First-principles data

ωB97M-V//ωB97X-D3(BJ) run on gas-phase dissociation Rh(allyl)(CO)2⁻ → Rh(CO)2 + allyl⁻ (remark: not checked against measurements) finished: dissociation energy at 0 K = 3.04 eV